| Compound | Case | Method | Remark | Result |
|---|---|---|---|---|
| bare monoclinic-phase ZrO2 (-111) substrate | Zn atom (bonded to 3 O of the surface) of the adsorbed product of the step ZnEt* → Zn* + Et* (earlier: ZnEt2 dissociates at its bond to Et), coverage 0.75 × 10¹⁴ cm⁻² | HSE06 ΔSCF on r2SCAN+rVV10 geometries | not checked against measurements; the product may have lower forms; less sure, as electrons probably drifted into a level that the hole pulls down | Zn 2p3/2 binding energy shift with respect to the Zn atom bonded to 2 C in ZnEt2 vapour -0.37 eV |
| bare wurtzite ZnO(10-10) surface | surface Zn atom (bonded to 3 O, and to O of the adsorbate; 0.1 Å above the adsorbate-free surface's top heavy atom) beside the adsorbed product of the step MeOH → OMe* + H* (MeOH dissociates at a bond to H), coverage 0.75 × 10¹⁴ cm⁻² | HSE06 ΔSCF on r2SCAN+rVV10 geometries | the product may have lower forms | binding energy offset of the zinc 2p3/2 photoemission peak from the substrate's own peak 0.10 eV |
| amorphous InGaZnO4 with a surface OH density of 6.9 nm⁻² | surface Zn atom (bonded to 4 O; 2.5 Å below the adsorbate-free surface's top heavy atom) beside the adsorbed product of the step O-HfCl3* + H2O → O-HfCl2(OH)* + HCl (earlier: HfCl4 binds at O-H and loses Cl as HCl), coverage 0.86 × 10¹⁴ cm⁻² | PBEsol ΔSCF on r2SCAN+rVV10 geometries | its lab check passed, but had no case like this; one small patch, and a learned potential made the glass; the surface is metastable, as it has a lower form; the product may have lower forms | binding energy offset of the zinc 2p3/2 photoemission peak from the substrate's own peak 0.14 eV |
| clean (010)-oriented NiSi surface (Pnma convention, b shorter than a and c) | Zn atom (bonded to 2 C, and to 2 Ni and Si of the surface) of intact adsorbed ZnEt2, coverage 0.44 × 10¹⁴ cm⁻² | r2SCAN ΔSCF on r2SCAN+rVV10 geometries | not checked against measurements; the thin slab distorts; the surface is metastable, as it has a lower form; at best metastable, as a reacted form is lower | work-function-corrected Zn 2p3/2 core-level shift relative to Zn bonded to 2 C in gaseous ZnEt2 (adsorbate-free surface Φ added) -2.30 eV; initial-state part of the Zn 2p3/2 shift (relative to Zn bonded to 2 C in gaseous ZnEt2, after adding the adsorbate-free surface's work function) 0.87 eV; final-state (screening) part of the Zn 2p3/2 shift (relative to Zn bonded to 2 C in gaseous ZnEt2, after adding the adsorbate-free surface's work function) -3.17 eV |